Mg2Mn2S3Se in Cm (+3% uniaxial deformation along [001]) was studied in M06-2X, where its calculated band gap equals 5.04 eV.
BeHgCdS3 in Imm2 was studied in MGGAC, where its calculated band gap equals 1.91 eV.
Within hybrid DFT (HSE06), Nb2NiAs in P21/m is found to have a calculated band gap of 0.00 eV.
Within hybrid DFT (HSE06), ZrTi2N3 in I4/mmm (-2.25% uniaxial deformation along [110]) is found to have a calculated band gap of 0.00 eV.
Within HSE12, Sr2GeO2S2 in C2/m is found to have a calculated band gap of 3.70 eV.
Within HSE06+D3, Sr2CaBr6 in C2/m is found to have a calculated band gap of 5.46 eV.
MnNi2Al5 in I4/mmm was studied in SCAN, where its calculated band gap equals 0.00 eV.
Within DFT-LDA, triclinic tetrathiafulvalene (C6H4S4) (under an applied pressure of 4.5 GPa) is found to have a calculated band gap of 1.20 eV.
Within hybrid DFT (HSE06), SrPd3Cu2 in P6/mmm is found to have a calculated band gap of 0.00 eV.
Within HSE06+D3, AuCN in P6mm is found to have a calculated band gap of 2.46 eV.
LaHgSbS in R-3m (-3.6% biaxial strain in the (0001) plane) was studied in hybrid DFT (HSE06), where its calculated band gap equals 0.43 eV.
Within DD-r²SCANH, Ba2TlVO6 in R-3 (using the Ba2TlNbO6 cell parameters) is found to have a calculated band gap of 2.37 eV.
Pb2CdCl6 in P-31m was studied in hybrid DFT (HSE06), where its calculated band gap equals 4.06 eV.
SrHgF4 in Cmcm was studied in DFT (PBEsol), where its calculated band gap equals 1.51 eV.
Within HSE06+D3, C2H12B2N2 in P21/c is found to have a calculated band gap of 7.59 eV.
LiSc2OsO6 in P21/c (biaxially strained by +1.5% in the (001) plane) was studied in evGW0@r²SCAN, where its calculated band gap equals 2.17 eV.
Within r²SCAN0+SOC, Ge3SnSeTe3 in R3m is found to have a calculated band gap of 1.18 eV.
IrCo4Pt2 in R3m was studied in PBEsol+DMFT, where its calculated band gap equals 0.00 eV.
TaMoW2Co8 in P3m1 was studied in DFT (r2SCAN), where its calculated band gap equals 0.00 eV.
Within HISS, Ti3TaCo4Si4 in Pmm2 (using the Ti3TaCo4Al4 cell parameters) is found to have a calculated band gap of 0.00 eV.
Mg5Ag6Cd in Immm was studied in hybrid DFT (HSE06), where its calculated band gap equals 0.00 eV.
TaNb3W2Mo6 in Immm (under an applied pressure of 12 GPa) was studied in DFT-LDA, where its calculated band gap equals 0.00 eV.
Within hybrid DFT (HSE06), Ba3ZrTi2O9 in Amm2 is found to have a calculated band gap of 3.57 eV.
AgTaO3 in Pm-3m (using the KTaO3 cell parameters) was studied in DFT (r2SCAN), where its calculated band gap equals 2.28 eV.
MgIn2Te4 in I422 (under an applied pressure of 4 GPa) was studied in hybrid DFT (HSE06), where its calculated band gap equals 0.00 eV.
SbGa3Se6 in P21/m was studied in evGW@r²SCAN, where its calculated band gap equals 1.72 eV.
Within HSEsol, Pd3Se2 in R32 is found to have a calculated band gap of 0.00 eV.
Within TM, Cd2LaRh in Cmcm (+3% uniaxial strain along [010]) is found to have a calculated band gap of 0.00 eV.
LiYI4 in P2/m was studied in MN12-SX, where its calculated band gap equals 3.12 eV.
Within hybrid DFT (HSE06), Cs2KMoF6 in Fm-3m is found to have a calculated band gap of 4.20 eV.
BaMg2Si2O7 in C2/c (+4.5% biaxial strain in the (001) plane) was studied in r²SCAN+SOC, where its calculated band gap equals 4.98 eV.
zinc-blende HgSe (sheared by +2.4% between the [110] and [001] axes) was studied in DFT-LDA, where its calculated band gap equals 0.00 eV. Experimentally, unstrained HgSe (F-43m) has a band gap of 0.0 eV (zero-gap material).